Simulation summary

## tetragonal PtInPb in P4/nmm, lattice parameters set to PtAlIn values
GGA-PBEsol results
calculated bandgap: 0.00 eV

## tetragonal MgLuAg₂ in P4/mmm
SG4 results
mean density of states in a window of roughly ±0.2 eV centred on EF: 0.509 states/eV per atom
Fermi-surface average of vF: 6.672 10⁵ m/s

## rhombohedral RbK₂Cu₃P₂ in R3̄m, uniaxial [112̄0] strain of +0.75%
DFT-LDA results
remark: doubtful
hole effective mass mh* harmonically averaged over directions: 0.859 m0

## SC16 gallium(III) arsenide, +0.8% (001) biaxial strain
r²SCAN results
crystal density: 5.631 g/cc
mean nearest-neighbour (NN) spacing: 2.417 Å
shortest Ga–neighbor distance in the first coordination shell: 2.417 Å
maximum first-shell bond length around gallium: 2.528 Å
strain perpendicular to the (001) plane: -0.440 %
measured: unstrained GaAs (zincblende, F-43m): density 5.32 g/cm³ (300 K)